DFT results

rev-vdW-DF2 run on Rh(acac)3(ad) → Rh(acac)2(ad) + acac(ad) at the rhodium (100) surface, acac: acetylacetonate (remark: DFT didn't follow the whole path) finished: transition-state Rh–O bond length for the bond being broken = 2.06 Å, imaginary frequency of the transition state (magnitude, rigid slab) = 83 1/cm, net Bader charge of the adsorbate at the transition state = -0.77 e, ZPE correction to the forward barrier = -0.06 eV